| crystal | space group | case | method | transition level above valence band (0/-1) [eV] | transition level below conduction band (0/-1) [eV] |
|---|---|---|---|---|---|
| Ag3TaS4 | P-43m | nitrogen dopant on a sulfur site (N(S)) | HSE | 0.73 | 2.05 |